Computed values

Co atom dissolved interstitially in amorphous GeO2, +2 charge state, Fermi level at the middle of the gap, averaged over supercells using the most stable site in each; HSE06 on r2SCAN geometries (remark: not checked against measurements; a learned potential made the glass); solution energy referenced to the isolated Co atom: -4.50 eV
molybdenum mononitride [Pnma, #62], Cr(Mo) center; optB86b-vdW on r2SCAN geometries (remark: not checked against measurements; the perfect host can distort, which makes this less sure); defect formation energy of dissolved Cr, chemical potentials fixed by bulk Cr and bulk Mo: 0.13 eV
tungsten mononitride [Pm-3m, #221], Ga(W) center; optB86b-vdW on r2SCAN geometries (remark: not checked against measurements); defect formation energy of dissolved Ga, chemical potentials fixed by bulk Ga and bulk W: 2.75 eV
dinickel silicide [Pnma, #62], Li(Ni) center, most stable of the symmetry-inequivalent sites; r2SCAN (remark: not checked against measurements); defect formation energy of dissolved Li, chemical potentials fixed by bulk Li and bulk Ni: 0.36 eV
tungsten silicide [I4/mmm, #139], Cl trapped at a vacancy of Si, Cl coordinated by 5 W and 5 Si, vacancy formation energy included, Cl referenced to Cl2 gas and removed Si to elemental Si; RPBE on rescaled r2SCAN geometries (remark: not checked against measurements; vacancy energies converge slowly with the cell's size in this crystal); solution energy without ZPE correction: 4.13 eV; ZPE-corrected solution energy (ZPE from r2SCAN): 4.16 eV
molybdenum monocarbide [P-6m2, #187], Y(Mo) center; optB86b-vdW on r2SCAN geometries (remark: not checked against measurements); defect formation energy of dissolved Y, chemical potentials fixed by bulk Y and bulk Mo: 3.25 eV